Computed values

According to HSE06, CaFeCl6 (C2/c) has a computed energy band gap of 1.6 eV. According to G0W0@HSE06, chalcopyrite InCuSe2 (I-42d, No. 122) (structure from HSE06 relaxation) has a computed energy band gap of 1.1 eV. In experiments on it, the band gap is 1.02 eV (chalcopyrite, approximate). At the r2SCAN level, NaFeIO6 (P312) shows a computed energy band gap of 0.7 eV. According to GW (G0W0@r2SCAN), Al2CuAgS4 (I-42m, No. 121) has a computed energy band gap of 2.9 eV. According to GW (G0W0@r2SCAN), AgInSeS (Cc) has a computed energy band gap of 1.4 eV. At the GW (G0W0@HSE06) level, AgCuIn2Te2Se2 (C2) shows a computed energy band gap of 1.1 eV. According to HSE06, ScLi2K3F9 (P-3m1, No. 164) has a computed energy band gap of 0.2 eV. According to HSE06, PdCaBa2O6 (Fm-3m, No. 225) has a computed energy band gap of 0.2 eV. According to HSE06, PtSrAsO6 (P312, No. 149) has a computed energy band gap of 0.5 eV. At the HSE06 level, Zn3CaCs2F12 (R-3m, No. 166) shows a computed energy band gap of 0.1 eV. At the GW (G0W0@HSE06) level, In4CdSb4Se (R3m, No. 160) shows a computed energy band gap of 0.3 eV. According to G0W0@r2SCAN, iron pyrite (FeS2) (using the r²SCAN-relaxed structure) has a computed energy band gap of 1.0 eV.